Crystal & Case & Functional & Remark & Result \\
\hline
amorphous SiO2 of ordinary density, built by bond switching & reaction Si-O + H2O → Si-OH + H-O of one molecule with one Si-O bond, at one 1.64 Å bond picked for a low product, with the attacked Si bonded to 4 O, and the leaving O to 2 Si at an angle of 143° to the bond & r²SCAN+rVV10 & barely checked against measurements; the glass is a bond-switching model; probably about 0.2 eV too low, to judge by coupled cluster on molecules & transition-state energy (relative to the free gas and the empty glass) 0.69 eV; activation barrier (from the molecule's lowest state beside the bond) 1.03 eV \\
Si(100)-(2×1), with one F on each dimer atom & etch step (*Ge)SiF3 + *Ge-F → *Ge + *Ge + SiF4(g) (SiF4 leaving, with a neighbour's F; once the site has reacted with 2 F2; Ge in place of two of the site's Si neighbours), 1.18 nm² cell & transition-state theory on r²SCAN+rVV10 & this method missed its lab check on barriers & log10 of the rate constant of crossing the barrier in s⁻¹ (25 °C) 2.6; log10 of the rate constant of crossing the barrier in s⁻¹ (250 °C) 7.0; log10 of the rate constant of crossing the barrier in s⁻¹ (600 °C) 9.4 \\